Simulation summary

When O2 on an otherwise clean Ni(100) surface (coverage 1.04 × 10¹⁴ cm⁻², molecular state) is calculated with r2SCAN+rVV10 (remark: at best metastable, as a reacted form is lower in r2SCAN+rVV10), the minimum O-Ni distance between adsorbate O and surface Ni is 2.03 angstrom and the largest adsorption-induced change in O-O bond length is 0.160 angstrom.